First-principles data

Calculations on cubic Pd3NiRu4P4 in P-43m with BEEF-vdW yield a Hill shear modulus of 76.04 GPa, an E_VRH of 202.4 GPa, a highest Γ-point phonon frequency of the simulation cell of 396.5 cm⁻¹, a ΔH_mix relative to RuPdP (F-43m) and RuNiP (F-43m) of 11.34 meV/atom, a Poisson's ratio (Voigt–Reuss–Hill average) of 0.331 and an aggregate compressional wave velocity VP of 5.871 km/s. Calculations on monoclinic ordered Ta0.75Nb0.25As in C2 with PET-OMAD-S (machine-learned potential) yield a Hill shear modulus of 86.83 GPa, an E_VRH of 223.1 GPa, a highest Γ-point phonon frequency of the simulation cell of 288.7 cm⁻¹, a ΔH_mix relative to NbAs (I41md) and TaAs (I41md) of -1.793 meV/atom, a Poisson's ratio (Voigt–Reuss–Hill average) of 0.284 and an aggregate compressional wave velocity VP of 5.040 km/s.